Calculated properties

- Ge (germanium), H_i–O_i pair, at the measured lattice, charge +1, C2 symmetry, local vibrational mode: the 2nd highest of 5, a bend or wag of H across its bond to O: r2SCAN harmonic vibrational frequency 1109 1/cm, vibrational wavenumber in the harmonic approximation using a cell with 64 sites and a single k point 1098 1/cm, harmonic frequency with the defect's H replaced by D 826 1/cm, harmonic LVM frequency with the defect's ¹⁶O replaced by ¹⁸O 1105 1/cm
- cubic indium oxide, Zn_i, charge +2, no free-carrier scattering, 1e20 defects/cm³: HSE06 (partly with r2SCAN force constants) + T-matrix and Boltzmann transport (remark: the same calculation in r2SCAN missed its lab check on dopants that give free carriers; the defect's scattering is probably a little low) average inverse relaxation time for phonon-defect scattering at 0.5 THz 0.14 ns⁻¹, average inverse relaxation time for phonon-defect scattering at 1 THz 3.0 ns⁻¹, average inverse relaxation time for phonon-defect scattering at 1.5 THz 33 ns⁻¹, average inverse relaxation time for phonon-defect scattering at 2 THz 170 ns⁻¹, average inverse relaxation time for phonon-defect scattering at 3 THz 130 ns⁻¹, average inverse relaxation time for phonon-defect scattering at 4 THz 120 ns⁻¹
- GaN(10-10), with one OH on each top Ga and one H on each top N, surface Ga atom (bonded to 4 N; 2.6 Å below the surface's top heavy atom; one of 6 alike): PBEsol ΔSCF on r2SCAN+rVV10 geometries (remark: its lab check passed, but had no case like this) Ga 2p3/2 binding energy shift relative to the substrate peak 0.23 eV
- dimerized Si(100) (2×1) with a monolayer of Cl, one on each dimer atom, C atom (in C4H10Al; bonded to 3 H and C; one of 2 alike) of reacted AlEt3 (split into C4H10AlCl (with Cl from the slab, with no bond to the surface) and C2H5 (on Si)), coverage 0.85 per nm²: PBEsol ΔSCF on r2SCAN+rVV10 geometries (remark: not checked against measurements; other products may be lower) ΔBE(C 1s) vs. C bonded to 3 H and C in AlEt3(g) -0.94 eV
- OSiO* → SiO* + O* on Mo(321): harmonic transition-state theory on RPBE//rev-vdW-DF2 log10 of the forward rate coefficient in s⁻¹ at 200 °C 8.7, log10 of the forward rate coefficient in s⁻¹ at 300 °C 9.5, log10 of the forward rate coefficient in s⁻¹ at 400 °C 10.0, log10 k_b (s⁻¹ per site, unit coverages) at 300 °C 2.0
- aqueous cleavage of the In-N bond of [In(OH)3-NH2]⁻ (a cluster model of InN in an alkali) by HF with H3O⁺, 3 further explicit waters, etchant at 1 mol/L, its parts already together, a path on which the metal first binds the new group: LC-ωPBE-D3(BJ)/SMD//B3LYP-D4 (remark: this method missed its lab check; the metal has fewer neighbors than in many solids, so may react far more easily than its film; the metal may hold too few waters; ωB97M-V's barriers on metals are below measured ones) Gibbs free energy barrier at 25 °C (largest rise from the reactants or any preceding minimum) 49.3 kJ mol⁻¹, log10 of the reaction rate per bond in 1/s from the Eyring equation at 25 °C with the preassociated etchant complex at 1 M 4.2
- amorphous Si3N4 with 4.3 NH2 and 4.3 NH per nm², reaction [C4H8O]* + Ru(chd)(CO)3 → [C4H8O]Ru(chd)(CO)2* + CO (Ru(chd)(CO)3 = tricarbonyl(1,3-cyclohexadiene)ruthenium) at a full inhibitor layer of butanal (bound by butanal → C4H8O*; 0.9 per nm²), 1.16 nm² cell: r2SCAN+rVV10 (remark: not checked against measurements; a structure isn't fully relaxed; from a constrained structure, not a true saddle; its edge-sharing tetrahedra may be unusually reactive; one patch of a glass that a learned potential made; the slab has a lower form) transition-state level, with the zero of energy at the separated reactants 3.28 eV, activation energy E_a referenced to the adsorbed state 4.10 eV
- monoclinic ZrO2 [P21/c], interstitial K: DD-RSH-CAM nearest-neighbour K–O distance, charge state +1 2.23 Å, nearest-neighbour K–O distance, charge state 0 2.25 Å
- SiOCH model surface of methylated a-SiO2 (2.8 Si-CH3/nm², 1.4 OH/nm²), MoO2Cl2 adsorbed on a full inhibitor layer of bis(dimethylamino)dimethylsilane (bound by SiMe2(NMe2)2 + H* → SiC4H12N* + C2H7N; 0.7 per nm²), 1.45 nm² cell, gas at 10 Pa: transition-state theory on rev-vdW-DF2//r2SCAN+rVV10 (remark: not checked against measurements; one patch of a glass that a learned potential made; the slab may have a lower form; with estimated vibrations) log10 of the equilibrium fractional coverage of the molecular (non-dissociated) precursor state at 400 °C, ignoring its reactions -10.1
- bare (110) face of RuAl, C atom (bonded to 2 H, C and S) of intact adsorbed BuSH, coverage 1.00 per nm²: r2SCAN ΔSCF on r2SCAN+rVV10 geometries (remark: not checked against measurements; at best metastable, as a reacted form is lower) core-level C 1s binding-energy shift (relative to C bonded to 2 H, C and S in gaseous BuSH, after adding the adsorbate-free surface's work function) -1.55 eV, initial-state part of the C 1s shift (relative to C bonded to 2 H, C and S in gaseous BuSH, after adding the adsorbate-free surface's work function) 1.19 eV, final-state (screening) part of the C 1s shift (relative to C bonded to 2 H, C and S in gaseous BuSH, after adding the adsorbate-free surface's work function) -2.74 eV
- CICO* on Ru(0001): r2SCAN+rVV10//rev-vdW-DF2 (remark: the same calculation in rev-vdW-DF2 missed its lab check; some starts fell apart, so it may be short-lived) formation energy relative to H2O(g), CH4(g), HI(g) and H2(g) 5.81 eV
- tetragonal SrTiO3 [I4/mcm], vacancy of Ti next to interstitial H, charge -3, atom: O with 1 H at 0.98 Å, 1 Ti at 2.02 Å and 4 Sr at 2.56 to 2.85 Å, 1.0 Å from the defect: r2SCAN ΔSCF (remark: such values missed their lab check) O 1s core-level shift relative to the same site in the perfect crystal 1.25 eV, O 1s core-level shift with respect to the site-averaged pristine bulk value 1.24 eV, initial-state contribution to the O 1s core-level shift relative to the same site in the perfect crystal 0.26 eV, final-state term of the O 1s CLS (referenced to the equivalent site in the defect-free bulk) 0.99 eV
- a-InGaZnO4 at a low density of 5.53 g/cm³, O atom (bonded to 3 In and 1 Zn; 3.28 Å from the defect) at interstitial H (charge +1; as a hydroxyl; nearest metals Zn at 2.5 Å, In at 2.6 Å, In at 2.6 Å, In at 2.7 Å and Ga at 2.9 Å): HSE06 on r2SCAN geometries (remark: such values missed their lab check; a learned potential made the glass) nuclear quadrupole coupling constant C_Q of ¹⁷O 3.78 MHz
- bare tungsten(110), reaction HfCp(NMe2)3 → C11H22HfN3* + H* (by C-H scission; HfCp(NMe2)3 = (cyclopentadienyl)tris(dimethylamido)hafnium) at a full inhibitor layer of trimethoxy(propyl)silane (bound by Si(nPr)(OMe)3 → SiC5H13O2* + CH2O* + ½ H2; 2.0 per nm²), 1.48 nm² cell: rev-vdW-DF2//r2SCAN+rVV10 (remark: not checked against measurements; the inhibitors move aside, over an unknown barrier) transition-state level, with the zero of energy at the separated reactants 0.98 eV, activation energy E_a referenced to the adsorbed state 1.80 eV, ΔE_TS = E_TS(with inhibitor) − E_TS(without inhibitor), best site on each surface 3.65 eV
- AlN (aluminum nitride), Ru_i: DD-RSH-CAM (remark: a lower state may be missing; less sure for a partly filled d or f shell; this method missed its lab check) (3+/2+) charge transition level above the VBM 0.94 eV, (3+/2+) charge transition level below the CBM 5.46 eV, (2+/1+) charge transition level above the VBM 3.89 eV, (2+/1+) charge transition level below the CBM 2.51 eV, (1+/0) charge transition level above the VBM 4.32 eV, (1+/0) charge transition level below the CBM 2.07 eV
- one extra H2O molecule (intact or dissociated into two OH groups) in amorphous In-Ga-Zn-O (In:Ga:Zn = 2:1:2), Fermi level at the conduction band minimum, against water vapour: HISS (remark: a learned potential made the glass; not checked against measurements, and a related check on crystals missed; without dispersion) standard deviation over sites beside voids of the formation energy (charge 0, as two hydroxyls) 0.44 eV, standard deviation over sites beside voids of the formation energy (charge 0, as a whole molecule) 0.24 eV